{"compound": "cubic Si3P4", "space_group": "I-43d", "system": "neutral phosphorus vacancy defect, 28-atom cell, Si-rich", "method": "GGA-PBEsol", "remark": "doubtful: it includes the strain energy of another functional's geometry", "formation energy [eV]": 1.99}
{"compound": "trigonal W2SSe3", "space_group": "P3m1", "system": "neutral selenium vacancy defect (site 2 of 3), 24-atom cell, from the pure elements", "method": "r2SCAN+rVV10", "formation energy [eV]": 3.13}
{"compound": "B-type Sc2O3", "space_group": "C2/m", "system": "neutral scandium vacancy defect (site 3 of 3), 45-atom cell, Sc-rich", "method": "SevenNet-l3i5 (machine-learned potential)", "formation energy [eV]": 11.63}
{"compound": "InGa3P4", "space_group": "R3m", "system": "neutral P vacancy (site 1 of 4), 32-atom cell, from the pure elements", "method": "PET-OMat-S (machine-learned potential)", "formation energy [eV]": 3.06}
{"compound": "rhombohedral Sn2Ge5Si", "space_group": "R3m", "system": "neutral germanium-on-tin antisite defect (next to 1 Ge and 3 Sn), 32-atom cell, from the pure elements", "method": "SevenNet-0 (machine-learned potential)", "formation energy [eV]": -0.15}
{"compound": "cubic Ni2Si", "space_group": "Fm-3m", "system": "neutral nickel vacancy defect, 24-atom cell, Ni-rich", "method": "RPBE", "remark": "doubtful: it includes the strain energy of another functional's geometry", "formation energy [eV]": 1.43}
{"compound": "2H-SiC", "space_group": "P63mc", "system": "neutral Li interstitial, under -0.75% of biaxial strain in the (0001) plane, 48-atom cell, Si-rich", "method": "r2SCAN+D3(BJ)", "remark": "doubtful: it includes the strain energy of another functional's geometry", "formation energy [eV]": 3.25}
{"compound": "monoclinic Ni3MnF8", "space_group": "P2/m", "system": "neutral fluorine vacancy defect (site 4 of 4), 24-atom cell, from the pure elements", "method": "GGA-PBEsol", "formation energy [eV]": 4.35}
{"compound": "orthorhombic Si6C5Ge", "space_group": "Pmm2", "system": "neutral germanium self-interstitial, 48-atom cell, from the pure elements", "method": "r²SCAN", "formation energy [eV]": 5.86}
{"compound": "orthorhombic Ta2MgO6", "space_group": "Pmn21", "system": "neutral magnesium self-interstitial, 36-atom cell, from the pure elements", "method": "SevenNet-0 (machine-learned potential)", "formation energy [eV]": -1.01}
{"compound": "monoclinic B5NP4", "space_group": "Cm", "system": "neutral boron vacancy defect (site 1 of 5), 30-atom cell, from the pure elements", "method": "PET-OMat-S (machine-learned potential)", "formation energy [eV]": 3.70}
{"compound": "Cd4SSe2Te", "space_group": "P3m1", "system": "neutral Cd vacancy (next to 3 Se and 1 Te), 32-atom cell, from the pure elements", "method": "r2SCAN+D3(BJ)", "remark": "doubtful: it includes the strain energy of another functional's geometry", "formation energy [eV]": 3.43}